First-principles data

ωB97X-D3(BJ) predicts that gaseous Mo(NtBu)2Br2⁻ (doublet, anion of: dibromobis(tert-butylimido)molybdenum) has a highest Hirshfeld spin population on one tert-butylimido ligand of 0.01 and a Hirshfeld spin population on each Br atom of 0.08.